With r2SCAN+rVV10, we obtain for a single O2 molecule on unsupported monolayer h-BN containing a triangular V9 pore (6 B + 3 N removed) with one H on each of the 9 rim atoms (at the equilibrium physisorption geometry) a O-O bond length in the molecule of 1.223 Å, a largest displacement of an atom of the sheet of 0.02 Å and a net spin moment of 2 μB.